DFT results

[DFT (r2SCAN)] cubic yttrium oxide, oxygen self-interstitial complexed with a silicon atom occupying an yttrium lattice site, charge +1, on the Y site with 6 O at 2.25 to 2.33 Å, atom: Y with 7 O at 2.23 to 2.62 Å, 2.6 Å from the defect: Bader charge of Y (ground state) = 2.21 e, change in the Bader charge of Y (from the perfect crystal) = 0.01 e